Computed values

[optB88-vdW//r2SCAN+rVV10] amorphous Si3N4 with F and NH surface densities of 4.3 and 4.3 nm⁻², respectively, reaction F* + Hf(NEtMe)4 → NEtMe* + HfF(NEtMe)3 (Hf(NEtMe)4 = tetrakis(ethylmethylamido)hafnium), 1.16 nm² supercell (remark: not checked against measurements; its edge-sharing tetrahedra may be unusually reactive; one patch of a glass that a learned potential made; the slab has a lower form): reaction energy before product desorption, relative to the separated reactants = -1.71 eV, ΔE_rxn (separated reactants → separated products) = -0.53 eV, by-product desorption energy = 1.18 eV